HSE06 with spin–orbit coupling gives p-type carriers in copper gallium sulfide (CuGaS$_2$) [Pmn2$_1$] a highest power factor over relaxation time (300 K) of 7.9 ×10¹⁰ W/(m K² s), a highest power factor over relaxation time (600 K) of 16 ×10¹⁰ W/(m K² s) and a highest power factor over relaxation time (900 K) of 23 ×10¹⁰ W/(m K² s).
r2SCAN with spin–orbit coupling predicts that electrons in Sr3ZnO4 [Cmmm] has a highest power factor over relaxation time (300 K) of 2.4 ×10¹⁰ W/(m K² s), a highest power factor over relaxation time (600 K) of 6.6 ×10¹⁰ W/(m K² s) and a highest power factor over relaxation time (900 K) of 12 ×10¹⁰ W/(m K² s).
r2SCAN gives La2InSbO7 [Imma] (at 300 K) a median free path (heat carriers) of 43 nm, a median speed (heat carriers) of 3.1 km/s and a median lifetime (heat carriers) of 11 ps.
r2SCAN predicts that thorite (thorium silicate) (calculated at 300 K) has a lattice thermal conductivity within one 100 nm grain (a) of 7.8 W/(m K), a lattice thermal conductivity within one 100 nm grain (b) of 7.8 W/(m K) and a lattice thermal conductivity within one 100 nm grain (c) of 9.1 W/(m K).
r2SCAN gives EuCuTeO6 [P-31c] a rms displacement at 298 K (O, c) of 0.088 Å and a rms displacement at 298 K (O, perpendicular to c) of 0.082 Å.
r2SCAN+rVV10 gives 4Hb-tantalum disulfide (remark: has imaginary modes) a most imaginary phonon frequency of -61 cm-1 and a highest phonon frequency of 395 cm-1.
r2SCAN predicts that LiYMo2O8 [P-1] (remark: without LO-TO splitting) has a highest zone-center phonon frequency of 979 cm⁻¹.
HSE06 with spin–orbit coupling gives p-type carriers in tetragonal niobium oxyphosphate a Seebeck coefficient at 300 K (doping 1e+18 per cm³) of 743 μV/K, a Seebeck coefficient at 300 K (doping 1e+19 per cm³) of 545 μV/K, a Seebeck coefficient at 300 K (doping 1e+20 per cm³) of 348 μV/K and a Seebeck coefficient at 300 K (doping 1e+21 per cm³) of 160 μV/K.
r2SCAN with spin–orbit coupling predicts that conduction electrons in antiperovskite Sr$_3$SnO [Pm$\bar{3}$m] (remark: The undoped crystal's own electrons and holes change the coefficient by 10 μV/K or more up to 10¹⁹ per cm³ at 300 K, up to 10¹⁹ at 600 K and up to 10²⁰ at 900 K, and the second set's often at heavier doping and lower temperature too. Those values, of which some even have their sign reversed, hang on the gap, and on giving electrons and holes the same relaxation time. r2SCAN usually makes a gap too narrow. HSE06 gives these bands no gap) has a Seebeck coefficient at 300 K (doping 1e+18 per cm³) of -66 μV/K, a Seebeck coefficient at 300 K (doping 1e+19 per cm³) of -119 μV/K and a Seebeck coefficient at 300 K (doping 1e+20 per cm³) of -51 μV/K.
r2SCAN and HSE06 gives BaIrTeO$_6$ [P312] a static dielectric constant of 9.8.
r2SCAN gives langasite-type BNGS a powder d of 0.89 pm/V, a largest d with pump and harmonic polarised alike of 1.29 pm/V and a Miller ratio of 0.066 pm/V.
HSE06 with spin–orbit coupling predicts that conduction electrons in niobium dioxide (NbO$_2$) [I4$_1$/a] has a Seebeck coefficient at 300 K (doping 1e+18 per cm³) of -542 μV/K, a Seebeck coefficient at 300 K (doping 1e+19 per cm³) of -347 μV/K, a Seebeck coefficient at 300 K (doping 1e+20 per cm³) of -176 μV/K and a Seebeck coefficient at 300 K (doping 1e+21 per cm³) of -60 μV/K.
r2SCAN+rVV10 and r2SCAN predicts that MgSb2Te4 [R-3m] has a hole Frohlich coupling of 0.596, a hole polaron binding of 11 meV, a hole polaron mass of 0.41 m_e and a mean longitudinal polar phonon of 18 meV.
r2SCAN predicts that AgCuSc2O4 [P-6m2] (at 300 K) has a frequency below which heat is carried in 100 nm grains (50%) of 136 cm-1 and a frequency below which heat is carried in 100 nm grains (90%) of 314 cm-1.
r2SCAN with spin–orbit coupling gives holes in α-cristobalite SiO2 [P41212] a highest power factor over relaxation time (300 K) of 13 ×10¹⁰ W/(m K² s), a highest power factor over relaxation time (600 K) of 34 ×10¹⁰ W/(m K² s) and a highest power factor over relaxation time (900 K) of 44 ×10¹⁰ W/(m K² s).
r2SCAN predicts that barium triselenide (BaSe$_3$) [P$\bar{4}$2$_1$m] has a powder d of 6.27 pm/V, a largest d with pump and harmonic polarised alike of 8.57 pm/V and a Miller ratio of 0.026 pm/V.